First-principles data

Compound & Symmetry & System & Functional & Remark & Calculated electronic band gap [eV] & experiment \\
\hline
Rb2CaCl2I2 & I4/mmm & (100) surface, 10.6 Å film & HSEsol & - & 4.75 & - \\
BaAl2Ge2 & I4/mmm & (100) surface, 4.3 Å film & DFT-HSE06 & - & 0.00 & - \\
CdSnHg$_2$Se$_4$ & Pmn2$_1$ & - & DFT-PBEsol & - & 0.63 & - \\
PdNi$_2$Au$_3$Sn$_6$ & P-3m1 & (10-10) surface, 3.6 Å film & DFT-HSE06 & - & 0.00 & - \\
Ca$_2$LaYGa$_4$Ge$_4$ & C2/m & - & DFT-PBEsol & - & 0.00 & - \\
Zr$_6$SiSb$_2$ & P-62m & (10-10) surface, 19.5 Å film & DFT-HSE06 & - & 0.00 & - \\
FeNi5W2 & I4/mmm & - & DFT-HSE06 & - & 0.00 & - \\
AgAlSTe & I2$_1$2$_1$2$_1$ & - & DFT-HSE06 & - & 2.01 & - \\
CsK2Br3 & I4/mmm & - & DFT-PBEsol & - & 4.18 & - \\
Pd$_3$Bi & Pmma & (1 0 0) surface, 7.0 Å film & HSE12 & - & 0.00 & - \\
Mg$_2$TiAu$_3$ & P4/mmm & (1 1 0) surface, 8.9 Å film & DFT-PBEsol & - & 0.00 & - \\
C49 HfGe$_2$ & - & (1 1 0) surface, 7.3 Å film & DFT-HSE06 & - & 0.00 & bulk HfGe2 (Cmcm): band gap = 0 eV (a metal, no gap) \\
ScAu$_3$ & Pmmn & (1 0 0) surface, 4.8 Å film & HSE03 & - & 0.00 & - \\
CaCd$_2$ & P6$_3$/mmc & (10-10) surface, 10.3 Å film & DFT-PBEsol & - & 0.00 & - \\
VNiGe & Pnma & - & DFT-PBEsol & - & 0.00 & - \\
ordered Mg$_{0.4}$Zn$_{0.6}$O & C2 & - & r2SCANh & - & 3.14 & Mg0.4Zn0.6O (alloy, wurtzite, P63mc): optical gap = 4.35 eV (film, 298 K, direct-gap plot, excitonic edge, barrier layer, optical transmittance) \\
WRuNi$_2$ & I-4m2 & (1 0 0) surface, 7.4 Å film & DFT (LDA) & - & 0.00 & - \\
Na$_2$TaVSe$_4$ & P-6m2 & (11-20) surface, 8.6 Å film & vdW-DF & - & 0.00 & - \\
cubic BaSi$_2$ & - & (0 0 1) surface, 11.7 Å film & DFT-HSE06 & - & 0.00 & bulk BaSi2 (phase not stated): band gap = 1.3 eV (indirect, approximate) \\
La$_3$Mn$_2$N$_5$ & Immm & (0 1 0) surface, 3.7 Å film & DFT-PBEsol & not the ground state & 0.00 & - \\
LaRhGa$_3$ & I4mm & (1 0 0) surface, 8.6 Å film & DFT-PBEsol & - & 0.00 & - \\
Fe$_2$C & Pbcm & (0 1 0) surface, 7.3 Å film & DFT-HSE06 & - & 0.00 & - \\
Ga$_5$P$_2$AsSb$_2$ & Imm2 & (1 0 0) surface, 8.1 Å film & DFT-HSE06 & - & 1.20 & - \\
Ta$_2$CoSi$_2$ & C2/m & (1 0 0) surface, 4.2 Å film & DFT-HSE06 & - & 0.00 & - \\